Calculated properties

r2SCAN run on amorphous InGaZnO₄ generated with a cooling rate of 3 K/ps, Ga atom (bonded to 4 O; 2.73 Å from the defect) at an O vacancy (charge +2; the missing O was bonded to 1 In and 2 Ga; nearest metals Ga at 2.4 Å, Zn at 2.7 Å, Ga at 2.7 Å, In at 2.8 Å and Zn at 2.8 Å) (remark: not checked against measurements; a learned potential made the glass; without the cell's charged background, about 0.2 eV higher per unit of positive charge; with the core hole its sign may differ) finished: initial-state contribution to the Ga 1s binding energy shift from the average over Ga atoms in the defect-free film = -0.14 eV, Ga 1s binding energy shift without final-state effects, relative to the same atom in the absence of the defect = 0.07 eV